Calculated properties

NMe3 adsorbed on hydroxylated monoclinic HfO2(-111), with 2.3 terminal OH and 2.3 bridging OH per nm², intact molecule, surface coverage 0.76 nm^-2
functional: r²SCAN+rVV10
remark: not checked against measurements
adsorption energy (negative if bound): -1.42 eV

In-Zn-O in the amorphous phase (In:Zn at. ratio 1:3), O atom (bonded to 1 In and 3 Zn; 3.82 Å from the defect) at an O vacancy holding two H (charge +2; as one H on metal and a hydroxyl; the missing O was bonded to 3 In and 1 Zn; nearest metals Zn at 2.1 Å, In at 2.1 Å, In at 2.2 Å, In at 2.7 Å and Zn at 2.8 Å)
functional: DFT (r2SCAN)
remark: such values missed their lab check; a learned potential made the glass
quadrupole coupling C_Q of ¹⁷O: 2.13 MHz
field-gradient asymmetry η: 0.60

α-quartz SiO2 in P3221, Au on Si's site, charge 0, spin 1/2, about C1 symmetry
functional: PBEsol on HSE06 geometries
net spin on all the Au atoms: 0.26 electrons
net spin on all the O atoms: 0.74 electrons
net spin on all the Si atoms: 0.00 electrons

gas-phase reaction PH2Br → PH2 + Br
functional: CCSD(T)//PBE0-D3(BJ)
bond dissociation enthalpy at 298 K: 262.1 kJ/mol